First-principles data

When NbMo₄WCN₅ (Pm) is calculated with PET-MAD-S 1.6 (machine-learned potential), the enthalpy of formation is -0.52 eV per atom. When CrRu₃ (Imm2) is calculated with r²SCAN, the a-axis length is 2.681 Å, the b is 8.423 Å, the unit-cell edge length c is 4.618 Å, the ρ is 11.31 g/cc, the mean nearest-neighbor separation is 2.592 Å and the shortest interatomic distance is 2.590 Å.